Within vdW-DF2, an aluminum-for-germanium substitution (Al_Ge) in magnesium iridium gallium germanide (Mg3IrGa3Ge2) (space group P31m, trigonal) (1/6 substitution) is found to have a density of states within about 0.4 eV of the Fermi level of 0.328 states/eV per atom. the Ta-Nb-Co compound Ta3Nb3Co7 (space group R3m, rhombohedral) was studied in HSE06, where its density of states within about 0.4 eV of the Fermi level equals 0.688 states/eV per atom. Within OFR2, a niobium-for-molybdenum substitution (Nb_Mo) in Ta-W-Mo compound Ta2WMo (space group F-43m, cubic) (1/8 substitution) is found to have a density of states within about 0.4 eV of the Fermi level of 0.785 states/eV per atom. Li substituting for Fe (4-fold site) in Fe3O4 (space group I41/amd) (1 in 12) was studied in PBEsol, where its density of states within about 0.4 eV of the Fermi level equals 0.772 states/eV per atom, its spin polarisation near the Fermi level equals -95.18 %, its net spin moment of the cell equals 21 μB and its largest spin moment on one atom equals 3.197 μB. An arsenic-for-aluminum substitution (As_Al) (site 2 of 3) in W-Al compound WAl5 (space group P6_322, hexagonal) (1/40 substitution) was studied in HSE06, where its density of states within about 0.4 eV of the Fermi level equals 0.186 states/eV per atom. Within BEEF-vdW, the Ba-Au-Ga compound BaAu2Ga2 (space group P4/nmm, tetragonal) is found to have a density of states within about 0.4 eV of the Fermi level of 0.567 states/eV per atom. Within HSE06, Cu substituting for Ru in Ru3Ir (space group P63/mmc) (1 in 18) is found to have a density of states within about 0.4 eV of the Fermi level of 0.652 states/eV per atom. Within PBEsol, an aluminum-for-nickel substitution (Al_Ni) (next to 5 Ge, 3 Ni, 1 Pd and 1 Si) in Ni4Pd4Ge5Si3 (space group Pm, monoclinic) (1/8 substitution) is found to have a density of states within about 0.4 eV of the Fermi level of 0.326 states/eV per atom. Ba2AgGa4Ge3 (space group P-4m2) was studied in MS-B86bl, where its density of states within about 0.4 eV of the Fermi level equals 0.354 states/eV per atom. Within optB88-vdW, lanthanum nickel copper silicide (La2NiCu3Si4) (space group P-4m2, tetragonal) is found to have a density of states within about 0.4 eV of the Fermi level of 0.350 states/eV per atom. Within v2-sregTM, a neutral vacancy on the molybdenum sublattice (V_Mo) in Hf-Mo-Ga compound HfMoGa6 (space group P4/mmm, tetragonal) (periodic cell with 32 atoms) (remark: doubtful: the average over energy may be far from the value at the Fermi level itself, and can even change the other way) is found to have a density of states within about 0.4 eV of the Fermi level of 0.300 states/eV per atom. Within r²SCAN, Ir substituting for Co in MnCoGa2 (space group P4/mmm) (1 in 8) (remark: doubtful) is found to have a density of states within about 0.4 eV of the Fermi level of 0.491 states/eV per atom, a spin polarisation near the Fermi level of -13.22 %, a net spin moment of the cell of 20.85 μB and a largest spin moment on one atom of 3.405 μB. A germanium-for-gallium substitution (Ge_Ga) (next to 4 Bi and 4 Ga) in Ga-Bi compound Ga3Bi (space group P4mm, tetragonal) (1/24 substitution) was studied in LDA, where its density of states within about 0.4 eV of the Fermi level equals 0.440 states/eV per atom. 1T-TaS2 (space group P-3m1, trigonal) was studied in r2SCAN+D3(BJ)-ATM+SOC, where its density of states within about 0.4 eV of the Fermi level equals 0.460 states/eV per atom. A silver-for-polonium substitution (Ag_Po) in PoSe3 (space group Im-3m, cubic) (1/16 substitution) was studied in optPBE-vdW (remark: doubtful: the k-mesh, or the interpolation on it, may be too coarse), where its density of states within about 0.4 eV of the Fermi level equals 0.492 states/eV per atom. A neutral interstitial hydrogen atom (H_i) in Sr-Ca-Al-Sn compound Sr3Ca2Al5Sn (space group P-6m2, hexagonal) (periodic cell with 33 atoms) was studied in v2-sregTM, where its density of states within about 0.4 eV of the Fermi level equals 0.440 states/eV per atom.